DFT results

iron sesquioxide (Fe2O3) (#187)
functional: r2SCAN+U
density: 3.23 g/cm³
measured: Fe2O3 (hexagonal, R-3c): density 5.25 g/cm³ (298 K)

strontium arsenide (Sr3As2) (#63), no spin
functional: r2SCAN
ΔEf: -1.30 eV per atom
measured: Sr3As2 (phase not stated): formation enthalpy -147.3 kcal/mol (298 K)

Mn2WO7 (#14)
functional: r2SCAN+U+rVV10
volume: 10.0 Å³ per atom

AgCuF4 (#4)
functional: r2SCAN
volume: 13.0 Å³ per atom

TiMnCo4Ge2 (100) surface (#123)
functional: r2SCAN
γ_surf: 2.10 J/m²

VCrCo2Si2 (Pmc21)
functional: r2SCAN+DMFT at 600 K with a fixed double counting, paramagnetic
DMFT-calculated electronic gap of the paramagnet: 0.0 eV
long-time μ_loc (DMFT): 1.34 μB

BiPtAlSe4 (#8)
functional: r2SCAN+rVV10
net magnetic moment μ: 0.00 μB per atom

Te2Se4 (C2/m)
functional: r2SCAN+rVV10
ΔEf: 0.03 eV per atom

Mg3VNiCu (#216)
functional: r2SCAN
volume: 16.2 Å³ per atom

Cs2CeO3 (#36)
functional: HSE06
calculated electronic band gap: 4.01 eV

Fe2Pd3CuAl6 (#71)
functional: r2SCAN
shear modulus of elasticity: 69 GPa
Young's modulus of elasticity: 179 GPa

Ni2AlSi (#225)
functional: r2SCAN
density: 6.42 g/cm³
cohesive energy (E_coh): 4.93 eV per atom
N(EF): 0.281 per eV per atom

Nb5As4 (120) surface (#87)
functional: PBEsol
γ_surf: 1.35 J/m²

Mo4O11 (#7)
functional: r2SCAN+U
compression modulus: 35 GPa

As2Se3 (C2/m), (401) surface
functional: r2SCAN
γ_surf: 0.08 J/m²

thallium antimony telluride (TlSbTe2) (#166)
functional: r2SCAN+rVV10
density: 7.29 g/cm³
decomposition energy ΔEd (compound minus competing phases): 43 meV per atom
cohesive energy (E_coh): 2.74 eV per atom
N(EF): 0.08 per eV per atom